Computed values

Ag1 Cl4 Li3 (R3m, #160) ((0001)-plane biaxial strain: -1%) was studied in DFT-r2SCAN, where its volume equals 22 Å³ per atom.